{"formula": "rutile SnO₂", "sg": "#136", "case": "pair made of a Zn dopant on a Sn site and a Sb dopant on a Sn site (Zn_Sn–Sb_Sn), charge 0, spin 1/2, about Cs symmetry, nucleus: Sn with 6 O at 2.02 to 2.10 Å, 4.8 Å from the atom with the most spin, mean of 2 alike", "xc": "HSE06", "remark": "the isotropic part lacks core polarization", "smallest-magnitude principal value of the ¹¹⁹Sn hyperfine tensor [MHz]": 10.9, "intermediate-magnitude principal component of the tin-119 hyperfine interaction [MHz]": 13.4, "largest-magnitude principal value of the ¹¹⁹Sn hyperfine tensor [MHz]": 13.5}